First-principles data

Crystal  Space group  Case  Method  Volume change [%]
RbPrSe2  R-3m  at 0.5 GPa  DFT-PBEsol  -0.924
W8Pt  I4/mmm  at 8 GPa  DFT-r2SCAN  -2.424
KTlI2  No. 166  under 2 GPa  DFT-HSE06  -11.27
Sc3CoPt2  P4/mmm  at 4 GPa  DFT-PBEsol  -2.642
Mg3Hg4Se2Te5  No. 160  under 4 GPa  DFT-HSE06  -7.792
SnSi8C  No. 160  under 3 GPa  DFT-r2SCAN  -3.050
SnVMoS6  P3m1  at 2 GPa  rev-vdW-DF2  -4.440
elemental sulfur (S)  No. 154  under 1.5 GPa  HSE06+D3  -14.06
Sn2Si5C4Ge3  R3m  at 1 GPa  r2SCAN+rVV10  -1.748
TaAg8  No. 139  under 4 GPa  DFT-r2SCAN  -3.225
Ga8TeSe4S3  No. 156  under 2 GPa  HSE06+D3  -6.758
InAl5P2As4  No. 156  under 2 GPa  DFT-HSE06  -2.428
Fr2NiH4  No. 139  under 4.5 GPa  DFT-HSE06  -20.90
AuAlTeSe  No. 99  under 2 GPa  DFT-r2SCAN  -2.536
KMg4PAs2  No. 123  under 4 GPa  DFT-HSE06  -10.38
Ga5N2PSb2  No. 160  under 2.5 GPa  DFT-r2SCAN  -2.991
Ba3FeSn2O9  P-3m1  at 10 GPa  DFT-r2SCAN  -5.498
C6H8N3O5Re  No. 2  under 6 GPa  r2SCAN+D3(BJ)  -17.26
RbAlSe2O8  No. 164  under 12 GPa  DFT-r2SCAN  -19.43
Al6C3N2  No. 166  under 12 GPa  DFT-r2SCAN  -5.826
Co5Ge  P-3m1  at 2.5 GPa  DFT-r2SCAN  -1.268
Hf3ZrSe3Te5  No. 156  under 3 GPa  r2SCAN+D3(BJ)  -7.900
CoCuO4  No. 109  under 4 GPa  DFT-PBEsol  -1.878
phosphorus(V) iodide (PI5)  No. 129  under 2 GPa  r2SCAN+D3(BJ)  -10.96